First-principles data

| formula | space group | functional | result |
|---|---|---|---|
| ThOs$_{4}$B$_{4}$ | P4$_{2}$/n, #86 | r2SCAN | net moment 0.00 μB/atom |
| Ta$_{6}$Nb$_{5}$Ir | Immm, #71 | r2SCAN | net moment 0.00 μB/atom |
| LaZr$_{3}$N$_{5}$ | Cmcm, #63 | r2SCAN | volume 13.5 Å³/atom |
| NiGe2O5 | P-1 | r2SCAN+U | energy of formation -1.71 eV/atom |